{"compound": "trigonal BiFeSbO₆", "space_group": "P312", "method": "r2SCAN+U", "interband ε2 (0.5 eV)": 7.6, "interband ε2 (0.75 eV)": 9.1, "interband ε2 (1 eV)": 9.3, "interband ε2 (1.25 eV)": 3.9, "interband ε2 (1.5 eV)": 2.5, "interband ε2 (2 eV)": 1.4}
{"compound": "rhombohedral Li₃Sc₃SiS₈", "space_group": "R-3m", "method": "r²SCAN", "distance to the next valence band [eV]": 0.00}